Simulation summary

DFT-PBEsol predicts that Zr₃TiIn₂C₂ (zirconium titanium indium carbide) (P3m1, no. 156) has a density of states within about 0.2 eV of the Fermi level of 0.291 states/eV per atom, a shear modulus (Hill average) of 91.58 GPa, a Young's modulus (Hill average) of 222.3 GPa, an elastic constant C11 of 270.7 GPa, an elastic constant C12 of 66.51 GPa and an elastic constant C13 of 64.20 GPa. N12-SX gives MgLaCuZn (F-43m) (on the lattice of MgScCuZn) a density of states within about 0.2 eV of the Fermi level of 0.248 states/eV per atom and a mean Fermi velocity of 6.367 10⁵ m/s. HISS gives intermetallic TiRu₄Al₃ (P4/mmm, no. 123) a density of states within about 0.2 eV of the Fermi level of 0.480 states/eV per atom. rSCAN predicts that HfRu2Ti (P4/mmm) (on the lattice of HfRu2In) has a density of states within about 0.2 eV of the Fermi level of 0.223 states/eV per atom and a mean Fermi velocity of 6.408 10⁵ m/s. hybrid DFT (HSE06) gives Fe2CoGe (P4/mmm) (-1% biaxial strain in the (100) plane) a density of states within about 0.2 eV of the Fermi level of 0.265 states/eV per atom, a spin polarisation near the Fermi level of -13.27 %, a largest spin moment on one atom of 3.210 μB, an energy relative to the unstrained cell of 1.576 meV/atom and a mean in-plane stress, positive in tension of -2.078 GPa. hybrid DFT (HSE06) gives LaAuZnGa2 (I-4m2) a density of states within about 0.2 eV of the Fermi level of 0.310 states/eV per atom, a shear modulus (Hill average) of 49.29 GPa, a Young's modulus (Hill average) of 124.3 GPa, an elastic constant C11 of 155.8 GPa, an elastic constant C12 of 33.28 GPa and an elastic constant C13 of 66.32 GPa. r2SCAN-L gives Cu₂ZnPbO₄ (copper zinc lead oxide) (C2/m, no. 12) (cell parameters taken from Cu₂ZnSnO₄) a density of states within about 0.2 eV of the Fermi level of 0.270 states/eV per atom. DFT-PBEsol predicts that Sn₂GeSi (Fmm2, no. 42) (-0.5% (100) biaxial strain) has a density of states within about 0.2 eV of the Fermi level of 0.118 states/eV per atom, an energy relative to the unstrained cell of 0.348 meV/atom and a mean in-plane stress, positive in tension of -0.364 GPa. DFT (LDA) gives intermetallic HfZrCuZn (P4mm, no. 99) (cell parameters taken from HfZrPdZn) a density of states within about 0.2 eV of the Fermi level of 1.166 states/eV per atom and a mean Fermi velocity of 2.033 10⁵ m/s. r2SCAN+rVV10+SOC gives SrLaAu₂P₂ (strontium lanthanum gold phosphide) (P3̄m1, no. 164) (-3.6% uniaxial strain parallel to [112̄0]) a density of states within about 0.2 eV of the Fermi level of 0.328 states/eV per atom, an energy relative to the unstrained cell of 13.55 meV/atom and a uniaxial stress, positive in tension of -5.419 GPa. DFT (LDA) gives SrHgIn₂Ge (strontium mercury indium germanide) (I4mm, no. 107) (-0.8% (110) biaxial strain) (remark: doubtful) a density of states within about 0.2 eV of the Fermi level of 0.307 states/eV per atom. DFT (LDA) predicts that intermetallic Mg₂LaZn₂ (I4/mmm, no. 139) has a density of states within about 0.2 eV of the Fermi level of 0.882 states/eV per atom.